Calculated properties

Within HSE06 hybrid DFT, C on S's site beside C on S's site across the layer in free-standing monolayer 2H-MoS2 (remark: a charge is only barely stable; such values missed their lab check) is found to have a transition level ε(-/2-) measured from the VBM of 2.14 eV, a transition level ε(-/2-) measured down from the CBM of 0.09 eV and a charge-state transition energy E(-1/-2) on the absolute vacuum scale of -4.24 eV.
Interstitial Co (Co$_\text{i}$) in ordered Mg$_{0.75}$Cd$_{0.25}$Te (#215) (alloy with an ordered atomic arrangement) was studied in r²SCAN+rVV10 with HSE06 band edges (remark: a lower state may be missing; spin-orbit coupling matters here, and is left out; less sure for a partly filled d or f shell; the host's gap may be too narrow), where its transition level ε(2+/+) measured from the VBM equals 0.67 eV, its transition level ε(2+/+) measured down from the CBM equals 2.08 eV, its transition level ε(+/-) measured from the VBM equals 2.39 eV and its transition level ε(+/-) measured down from the CBM equals 0.37 eV.